Simulation summary

Cu Σ5(100) twist GB with O substituted at the tight site / r²SCAN (CP2K, on a learned potential's structure, f shell: True, mesh ang: 39, transmission mesh ang: 180) / specific resistance 0.497 fΩ m²